[r²SCAN] fluorine segregated at the Cu(001)∥TiN(001) coincidence interface, most energetically favourable site, 1 impurity atom per 0.83 nm², cell matching 13:9, misorientation 33.7°, strain on TiN 1.5%/1.5% (remark: an idealized interface, with no sites tried inside the TiN): distance between the fluorine solute and its closest titanium neighbor = 1.95 Å, distance between the fluorine solute and its closest copper neighbor = 2.25 Å, q_Bader of the F solute = -0.79 e, Voronoi volume of the F solute = 12.9 Å³